1. CdZnS2 [Pmc21]: r²SCANh volume 22 Å³/atom